Simulation summary

FeLaS₃ (space group R3m), at 4.5 GPa
functional: DFT (PBE)
volume change: -9.118 %